Computed values

derived from first-order quasi-harmonic phonons in HSE06 (with r2SCAN's k-mesh correction) run on Si3PON5 in Pc finished: thermoelastic relaxation strength at 300 K (HSE06) = 0.07 parts per thousand
r²SCAN run on BeCu2Ni2Lu in Cmmm finished: ρph(300 K) along the best-conducting direction (r2SCAN) = 8.03 μΩ·cm, ratio of the largest to the smallest principal resistivity calculated with r2SCAN = 1.55, r2SCAN electron-phonon resistivity at 77 K in the Ziman approximation = 1.42 μΩ·cm, temperature coefficient of the phonon-limited resistivity at 300 K in r2SCAN = 0.384 % per K, Drude relaxation time at 300 K (r2SCAN) = 17.2 fs, plasma energy ħω_p (r2SCAN) = 5.28 eV
r2SCAN+U run on LaLi3F6 in P2_1/m finished: calculated band gap Eg = 6.91 eV
DD-r2SCANH with spin-orbit coupling run on Li2GeSe3 in Imm2 finished: calculated band gap Eg = 2.01 eV
a learned potential, on a structure that the potential relaxed and DFT didn't run on B5CN4 in Pmm2 finished: equilibrium volume V0 from ML force field relaxation only (no DFT relaxation) = 6.01 Å³/atom, ΔEf with both energy and relaxation from an ML potential instead of DFT = -1.001 eV/atom, MLP-predicted formation energy with respect to competing phases for a structure relaxed by the MLP only, without DFT = 82 meV per atom
r2SCAN, from the optical spectrum run on Mo3O6F2 in P2/m, wavelength: 555, thickness: 200 finished: plasma frequency of the conduction electrons = 3.87 eV
rev-vdW-DF2 run on Pt3TeSe2 in P-3m1 finished: calculated density = 11.50 g/cc, decomposition energy ΔEd (compound minus competing phases) = 48 meV per atom, DOS(EF) = 0.54 per eV per atom
GGA-PBEsol run on Ir6La4O19 in I23 finished: formation energy per atom = -1.78 eV/atom
Meep, on r2SCAN with the gap of HSE06 run on Ba2La2HfTi3O10N2 in P1 finished: wire grid polarizer contrast ratio at 193 nm = 36.8 dB, wire-grid transmittance T at λ = 193 nm = 27 %
r2SCAN+rVV10 run on PaSiTe in I4/mmm finished: modulus of elasticity in shear = 57 GPa, Young modulus = 142 GPa
r²SCAN run on pyrochlore Rh2Bi2O7 (remark: the magnetic order is undecided) finished: magnetic moment per atom = 0.03 μ_B/atom
r2SCAN+U+rVV10 run on Ni3CuO4 in P4_122 finished: modulus of elasticity in shear = 83 GPa, Young modulus = 220 GPa